DFT results

| Crystal | System | Functional | Remark | Result |
|---|---|---|---|---|
| CuCl2 (001) | top Cu atom (originally bonded to 4 Cl) carrying 2 OH (the surface has 2 Cl fewer), periodic surface cell, 1.67 nm² in area | r²SCAN+rVV10 | a lower magnetic state may exist | Bader charge of the Cu atom 1.12 e; total Bader charge on the ligands -1.13 e; Cu atom outward displacement -0.06 angstrom; shortest surface bond of the Cu atom 2.30 angstrom; number of remaining Cu–surface bonds 2 |
| single nickel adatom on titanium (0001) subjected to 3% in-plane biaxial compression | - | r²SCAN+rVV10 | this method missed its lab check on metal adatoms; probably depends on the cell's size; the clean slab's structure differs between functionals | energy of adsorption from the free atom (negative for stable adsorption) -4.562 eV |